Calculated properties

* trigonal F6 Ni1 Sn2(10-10) surface [P-3, No. 147], 5.1 Å thin film: DFT-HSE06 computed band gap 3.55 eV
* cubic Be1 C2 Mg3 [Pn-3m, No. 224]: DD-PBE0 computed band gap 1.36 eV
* rocksaline MgWN2: GW (G₀W₀@r2SCAN) computed band gap 1.60 eV
* chalcopyrite CdSiAs2: DFT (LDA) computed band gap 0.43 eV [expt.: band gap = 1.55 eV (chalcopyrite, at Γ)]